Ag3LiS2 (Ibam, orthorhombic), uniaxially strained by +1.5% along [100], zero transverse strain; DFT (PBEsol); mean nearest-neighbour distance: 2.361 angstrom; shortest bond length from Li to its first coordination sphere: 2.436 angstrom; maximum first-shell bond length around lithium: 2.436 angstrom
ordered Mg0.5Cd0.5Te (P-4m2, tetragonal), cell parameters taken from MgMnTe2; DFT (PBEsol); mean nearest-neighbour distance: 2.736 angstrom; ⟨d⟩ from the Cd site to its 4 NNs: 2.763 angstrom
ordered Hf0.5Zr0.5S2, isolated sheet, in-plane εxx = εyy = +3%; DFT (r2SCAN); mean nearest-neighbour distance: 2.572 angstrom; thickness d from the bottommost to the topmost atom: 2.784 angstrom; shortest bond length from Zr to its first coordination sphere: 2.589 angstrom; maximum first-shell bond length around zirconium: 2.599 angstrom
Sc2Se2Te, isolated sheet, in-plane εxx = εyy = +2.4%; DFT (PBEsol); mean nearest-neighbour distance: 2.698 angstrom; thickness d from the bottommost to the topmost atom: 6.274 angstrom; shortest bond length from Se to its first coordination sphere: 2.616 angstrom; maximum first-shell bond length around selenium: 2.616 angstrom
VSe2, isolated sheet, εxx = +1%, other strain components zero, x ∥ shortest lattice vector; DFT (PBEsol) (remark: not the ground state); mean nearest-neighbour distance: 2.461 angstrom; thickness d from the bottommost to the topmost atom: 3.155 angstrom; shortest bond length from V to its first coordination sphere: 2.461 angstrom; maximum first-shell bond length around vanadium: 2.467 angstrom
Ta3AlC2 MAX phase, uniaxially strained by -2.25% along [0001], zero transverse strain; DFT (r2SCAN); mean nearest-neighbour distance: 2.285 angstrom; shortest bond length from Al to its first coordination sphere: 2.794 angstrom; maximum first-shell bond length around aluminum: 3.090 angstrom
NbSTe (P-6m2, hexagonal), [1-100], [0001] shear strain component = +3.6%; r2SCAN+D3(BJ); mean nearest-neighbour distance: 2.636 angstrom; shortest bond length from Nb to its first coordination sphere: 2.498 angstrom; maximum first-shell bond length around niobium: 2.778 angstrom
VSSe (P63mc), on the lattice of MoSSe; PBE+D3(BJ); mean nearest-neighbour distance: 2.388 angstrom; ⟨d⟩ from the V site to its 6 NNs: 2.414 angstrom
ordered In0.75Ga0.25Se, isolated sheet, in-plane εxx = εyy = +1%; DFT (PBEsol); mean nearest-neighbour distance: 2.578 angstrom; thickness d from the bottommost to the topmost atom: 5.287 angstrom; shortest bond length from Ga to its first coordination sphere: 2.477 angstrom; maximum first-shell bond length around gallium: 2.626 angstrom
ordered Sc0.625Al0.375N (Pm, monoclinic), -2.4% biaxial strain parallel to (001), zero out-of-plane strain; DFT (PBE); mean nearest-neighbour distance: 2.109 angstrom; shortest bond length from Al to its first coordination sphere: 2.020 angstrom; maximum first-shell bond length around aluminum: 2.166 angstrom
SnGeS4 (P2/m), +4.5% shear strain between [010] and [001]; PBE+D3(BJ); mean nearest-neighbour distance: 2.442 angstrom; shortest bond length from Sn to its first coordination sphere: 2.524 angstrom; maximum first-shell bond length around tin: 2.587 angstrom
ordered In0.25Sc0.25Al0.5N (P3m1, trigonal), +2% biaxial strain parallel to (10-10), zero out-of-plane strain; DFT (PBE); mean nearest-neighbour distance: 1.996 angstrom; shortest bond length from Sc to its first coordination sphere: 2.073 angstrom; maximum first-shell bond length around scandium: 2.183 angstrom
MnCoNi2 (Pmmm, orthorhombic), cell parameters taken from MnCoPt2; DFT (PBE); mean nearest-neighbour distance: 2.626 angstrom; ⟨d⟩ from the Ni site to its 12 NNs: 2.705 angstrom
VReS2Te2 (P-6m2, hexagonal), +3% biaxial strain parallel to (0001), zero out-of-plane strain; PBE+D3(BJ); mean nearest-neighbour distance: 2.554 angstrom; shortest bond length from V to its first coordination sphere: 2.397 angstrom; maximum first-shell bond length around vanadium: 2.397 angstrom
Ruddlesden-Popper Sr2TiO4 (I4/mmm), +2% uniaxial strain along [100], other dimensions held; DFT (r2SCAN); mean nearest-neighbour distance: 2.120 angstrom; shortest bond length from O to its first coordination sphere: 1.947 angstrom; maximum first-shell bond length around oxygen: 1.986 angstrom
ScAgOSe (I41md, tetragonal), cell parameters taken from GdAgOSe; DFT (PBEsol); mean nearest-neighbour distance: 2.268 angstrom; average distance from the Sc site to the atoms in its nearest-neighbour shell: 1.865 angstrom